First-principles data

gaseous VI (name: vanadium monoiodide) was studied in ωB97M-V without VV10//ωB97X-D3(BJ), where its dipole moment equals 5.19 D. Within PBEsol ΔSCF on r2SCAN+rVV10 geometries, an N atom (bonded to 2 C and Si) of intact adsorbed SiH3(NiPr2) on bare Ru(0001) (coverage 0.99 per nm²) (remark: not checked against measurements; at best metastable, as a reacted form is lower) is found to have a core-level N 1s binding-energy shift (relative to N bonded to 2 C and Si in gaseous SiH3(NiPr2), after adding the adsorbate-free surface's work function) of -0.37 eV. Within PBEsol + Landauer transport, the MnP-type NiSi(010) / 7 N atoms per nm² / MnP-type NiSi(010) junction (listed from the bottom up, close-packed rows parallel) (remark: the same calculation in r2SCAN missed its lab check on sharp joins of pure metals; an idealized interface) is found to have a specific resistance of 2.24 fΩ m², a mean electron reflection probability of 56.0 % and a Landauer conductance per area of 0.2504 ×10¹⁵ S/m². Within r2SCAN, Sn substituting for Al at the Σ5 (310)[001] symmetric tilt grain boundary in CsCl-type NiAl (substituting for Al 1.9 Å from the boundary plane, one solute atom per 0.78 nm²) (remark: not checked against measurements) is found to have a segregation energy from a substitutional site in bulk NiAl (negative if bound) of -0.54 eV. Within LAK, NiScSi$_{3}$ (Cmmm) (r2SCAN structure, axes c < a < b) is found to have a ballistic conductance per area (across the (111) plane) of 0.441 ×10¹⁵ S/m². the gas-phase dissociative ionization e⁻ + GaMe(iBu) → GaMe + iBu⁺ (rearranged) + 2 e⁻ was studied in ωB97M-V//ωB97X-D3(BJ) (remark: not checked against measurements), where its thermochemical threshold energy at 0 K equals 7.59 eV. Within transition-state theory on optB88-vdW//r2SCAN+rVV10, the reaction Mo(cht)(CO)2* + H2 → Mo(cht)(CO)2(H2) (which leaves the surface) on amorphous Si$_{3}$N$_{4}$ (4.3 NH$_{2}$/nm², 4.3 NH/nm²) after the reaction Mo(cht)(CO)$_{3}$ → Mo(cht)(CO)$_{2}$* + CO (1.16 nm² cell, gas at 10 Pa) (remark: not checked against measurements; a lower path may exist; its edge-sharing tetrahedra may be unusually reactive; one patch of a glass that a learned potential made; the slab has a lower form) is found to have a log10 of the net rate per site in s⁻¹, ignoring competing reactions (150 °C) of -8.2, a log10 of the net rate per site in s⁻¹, ignoring competing reactions (250 °C) of -5.9, a log10 of the net rate per site in s⁻¹, ignoring competing reactions (350 °C) of -4.3 and a log10 of the net rate per site in s⁻¹, ignoring competing reactions (450 °C) of -3.2. Within r2SCAN+rVV10 with HSE06 band edges, Ge on Hf's site in 1T-HfS2 (P-3m1) is found to have a lowest stable charge of -2 e. Within a collision-limit estimate on PBE0-D3(BJ), the gas-phase reaction SiH3(SiMe3) → SiH3 + SiMe3 (remark: not checked against measurements) is found to have a log10 of an upper bound on the high-pressure rate constant in s⁻¹ (200 °C) of -16.5, a log10 of an upper bound on the high-pressure rate constant in s⁻¹ (300 °C) of -10.4 and a log10 of an upper bound on the high-pressure rate constant in s⁻¹ (400 °C) of -6.2. a shorted capacitor of tetragonal (P4mm) BaTiO3 (001) between Ir(001) electrodes (17 cation planes thick, ending in BaO, fcc Ir strained to fit the film, abrupt single-domain model) was studied in RPBE on r2SCAN+rVV10 geometries (remark: the same calculation in HSE06 missed its lab check; carriers spilled into the film in r2SCAN+rVV10, so barriers and fields reflect a pinned band edge, not the interface), where its electron barrier (interface that the polarization points away from) equals -0.28 eV, its electron barrier (interface that the polarization points toward) equals 0.64 eV, its hole barrier (interface that the polarization points away from) equals 2.21 eV and its hole barrier (interface that the polarization points toward) equals 1.28 eV. Within CCSD(T)//PBE0-D3(BJ), the gas-phase reaction SiHCl3 + NH3 → SiHCl2(NH2) + HCl (remark: not checked against measurements; the barrier from the reactants' complex may be much higher) is found to have an activation enthalpy at 298 K (one step, from separated reactants) of 59.4 kJ/mol. One CO2 molecule in amorphous carbon-doped silicon oxide (SiCOH) with a methyl/Si molar ratio of two thirds (represented by Si$_{27}$C$_{18}$O$_{45}$H$_{54}$) (at one cell's bottleneck, centred 1.95 Å from the nearest atom of the undisturbed glass, closest contact O to H 2.27 Å, at the transition state) was studied in r2SCAN+rVV10 (remark: the glass is a bond-switching model), where its Bader charge of the molecule equals -0.03 e, its longest bond length in the molecule equals 1.169 Å, its largest displacement of an atom of the glass equals 1.07 Å and its strain energy of the glass equals 0.12 eV.